Calculated properties

Q: What does DFT (PBEsol) give for Se substituting for Ge in ZrGeO4 (I41/a) (1 in 4)?
A: The substitutional energy is 4.26 eV.

Task: estimate the r2SCAN meta-GGA result for Nb substituting for Pt (site 1 of 2) in VPt₃S₈ (P3̄m1) (site fraction 1/9) (remark: doubtful: it includes the strain energy of another functional's geometry).
Answer: substitutional energy -1.03 eV